First-principles data

Formula, Space group, Case, Method, Remark, Result
fcc Cu(111)/Cu(111) interface with 7.5 × 10¹⁴ O atoms/cm² between the two sides, -, "from bottom to top, no twist between close-packed directions, aligned leads", LAK + Landauer transport, the same calculation in r2SCAN missed its lab check on sharp joins of pure metals; an idealized interface, specific resistance 1.32 fΩ m²; mean electron reflection probability 59.5 %; Landauer conductance divided by cross-sectional area 0.4523 ×10¹⁵ S/m²
amorphous oxide of In and Ga in the atomic ratio 1:2, -, "Ga atom (with a share of the trapped electrons; neighbours O at 1.86, 1.96, 2.01 and 2.14 Å; nearest metal In at 2.91 Å; 1.93 Å from the defect) at an O vacancy (charge 0; the missing O was bonded to 1 In and 3 Ga; nearest metals In at 1.8 Å, Ga at 1.9 Å, Ga at 2.3 Å, Ga at 2.3 Å and Ga at 3.2 Å)", r2SCAN ΔSCF, not checked against measurements; a learned potential made the glass, "Ga 2p chemical shift in binding energy, referenced to the average of all Ga sites in the defect-free film -0.37 eV"
bare C54-TiSi2(001), -, "N atom (bonded to 2 C and Si) of intact adsorbed SiMe2(NMe2)2, coverage 0.64 per nm²", r2SCAN ΔSCF on r2SCAN+rVV10 geometries, "its lab check passed, but had no case like this; the thin slab distorts; the surface is metastable, as it has a lower form; the hole is probably overscreened in this small cell", N 1s core-electron binding energy (CEBE) from E_F on a scale anchored to one measured line 399.57 eV
a-HfO2 (6.7 OH/nm²), -, "C atom (in C5HF6O2; bonded to O and 2 C; one of 2 alike) of reacted hexafluoroacetylacetone (enol) (split into C5HF6O2 (on Hf) and H (on O)), θ = 0.84 nm⁻²", r2SCAN ΔSCF on r2SCAN+rVV10 geometries, "not checked against measurements; one small patch, and a learned potential made the glass; other products may be lower; less sure, as electrons probably drifted into a level that the hole pulls down", "ΔE_B(C 1s) vs. C bonded to O and 2 C in Hhfac(g) (heavy-neighbor distances 1.23, 1.43 and 1.54 Å) -2.46 eV; final-state (screening) part of the C 1s shift (relative to C bonded to O and 2 C in gaseous Hhfac, 1.23, 1.43 and 1.54 Å from its heavy neighbours) -1.43 eV"
gaseous SiCl3(OH)⁻, -, "doublet, anion of: trichloro(hydroxy)silane", ωB97X-D3(BJ), -, Si Hirshfeld charge 0.19 e; minimum Hirshfeld charge on a single Cl atom -0.39 e; most positive stockholder (Hirshfeld) charge of any Cl atom -0.26 e; total Hirshfeld charge on the hydroxido ligand -0.22 e; Hirshfeld spin density on Si 0.55; lowest Hirshfeld atomic spin density among the Cl atoms 0.07
"ZrO2 with the monoclinic P21/c structure, Y acceptors on 18.8% of the cation sublattice, O-site vacancies (4.69%) providing charge compensation", -, "fully relaxed, single Zr26Y6O61 SQS", HSE, not checked against measurements, "short lattice constant of the pseudocubic cell 5.215 Å; pseudocubic lattice parameter b_pc, with a_pc ≤ b_pc ≤ c_pc 5.225 Å; longest pseudocubic lattice parameter 5.354 Å"
P substituting for Al at the Σ7 (321)[-111] symmetric tilt grain boundary in CsCl-type NiAl, -, "most stable site, one solute atom per 0.92 nm²", r²SCAN, -, distance from the P solute to the nearest Ni atom 2.24 Å; distance from the P solute to the nearest Al atom 2.66 Å; net Bader charge of the P solute -0.82 e; Voronoi cell volume of the P solute 10.4 Å^3
amorphous In-Ga-Zn oxide (In:Ga:Zn = 1:3:6), -, "O atom (neighbours Ga at 1.86 Å (which has 3 O), Zn at 2.02 Å (4 O), Zn at 2.10 Å (4 O), Zn at 2.16 Å (5 O); 3.2 Å from the defect) at an O vacancy (charge +1; the missing O was bonded to 1 Ga and 2 Zn; nearest metals Zn at 1.6 Å, Ga at 1.8 Å, Zn at 2.4 Å, Zn at 2.6 Å and Ga at 2.8 Å)", LAK on r2SCAN geometries, a learned potential made the glass; this form is never the stable one in HSE06, integrated s spin density within the atom's PAW sphere 0.004 electrons; p spin population ρ_p inside the atom's PAW sphere 0.059 electrons
4H-SiC, P63mc, "Os on Si's site, in its lowest form at each charge", HSE, not checked against measurements, "(0/-1) charge transition level above the VBM at -1.5% hydrostatic volume change 2.788 eV; (0/-1) charge transition level above the VBM at +1.5% hydrostatic volume change 2.759 eV; defect level E(0/-1) − E_v, (001) biaxial strain of -2% 2.647 eV; defect level E(0/-1) − E_v, (001) biaxial strain of +2% 2.708 eV; defect level E(0/-1) − E_v in the most stable orientation, uniaxially stressed along [100] to -1% strain 2.698 eV; defect level E(0/-1) − E_v in the most stable orientation, uniaxially stressed along [100] to +1% strain 2.743 eV"
Ca/Zr co-substituted wurtzite AlN with cation-site fractions of 8.33% Ca and 8.33% Zr, -, "(0001)-oriented film at 0% biaxial strain, single Al40Ca4Zr4N48 special quasirandom structure", r2SCAN+rVV10, this method missed its lab check, electromechanical coupling coefficient k_t² 9.5 %
amorphous InGaZnO4 with a low mass density of 5.24 g cm⁻³, -, "O atom (bonded to 1 In, 1 Ga and 1 Zn; 3.87 Å from the defect) at interstitial H (charge -1; as H on metal; nearest metals In at 1.8 Å, In at 2.9 Å, Zn at 3.3 Å, In at 3.4 Å and Zn at 3.5 Å)", r²SCAN, "not checked against measurements; a learned potential made the glass; usually not the lowest form at this charge; without the cell's charged background, about 0.2 eV higher per unit of positive charge; with the core hole its sign may differ", "initial-state O 1s binding energy relative to the average for oxygen in the defect-free film -0.51 eV; O 1s BE shift (initial state only, same atom, defective minus pristine) -0.20 eV"
amorphous oxide of In and Zn in the atomic ratio 1:3, -, "In atom (neighbours O at 2.06, 2.14, 2.22 and 2.28 Å; H at 1.77 Å; nearest metal Zn at 3.04 Å; 1.77 Å from the defect) at an O vacancy holding two H (charge 0; as two H on metals; the missing O was bonded to 3 In and 1 Zn; nearest metals In at 2.1 Å, Zn at 2.1 Å, In at 2.2 Å, In at 2.6 Å and Zn at 2.9 Å)", LAK on r2SCAN geometries, "such values missed their lab check, which had only other elements; a learned potential made the glass", ¹¹⁵In NQCC (C_Q) -282 MHz; η_Q 0.67
gas-phase reaction SnH2Me2 → SnHMe2 + H, -, -, ωB97M-V//PBE0-D3(BJ), -, "bond dissociation enthalpy (BDE) at 298 K 319.5 kJ mol⁻¹; free energy change ΔG for the reaction at 298 K, 1 bar 283 kJ mol⁻¹; free energy change ΔG for the reaction at 500 K, 1 bar 258 kJ mol⁻¹; free energy change ΔG for the reaction at 700 K, 1 bar 232 kJ mol⁻¹"
peroxide defect formed by hole self-trapping (charge state +2) in a-Ga2O3, -, "on atoms within a few Å of an O site at the top of the valence band, originally bonded to Ga at 1.84 Å, Ga at 1.90 Å", r²SCAN, "a learned potential made the glass; not checked against measurements, and a related check on crystals missed; one site in one model; includes a lasting rearrangement of the glass", (0/+2) thermodynamic transition level below the conduction band edge 2.14 eV; (0/+2) thermodynamic transition level above the valence band edge 0.15 eV
gas-phase dissociative electron attachment e⁻ + C2F5CH2OH → CF3CF2CH2⁻ (much stretched) + OH, -, "parent molecule: 2,2,3,3,3-pentafluoro-1-propanol", ωB97M-V//ωB97X-D3(BJ), not checked against measurements, 0 K thermochemical threshold energy 2.25 eV
isolated neutral Ar–Ti diatomic system, -, lowest-energy electronic state found, scalar-relativistic r2SCAN, -, energy of the next electron configuration found above the lowest at 0.6 Å separation 0.73 eV; energy of the next electron configuration found above the lowest at 0.8 Å separation 0.98 eV; energy of the next electron configuration found above the lowest at 0.9 Å separation 0.77 eV; energy of the next electron configuration found above the lowest at 1 Å separation 0.77 eV; energy of the next electron configuration found above the lowest at 1.1 Å separation 0.10 eV; energy of the next electron configuration found above the lowest at 1.2 Å separation 0.01 eV